Simulation summary

| Crystal | Symmetry | Theory | Mixing energy relative to Ta and Ag in the Im-3m structure [meV per atom] |
|---|---|---|---|
| AgTa | Pm-3m | LDA | 537.3 |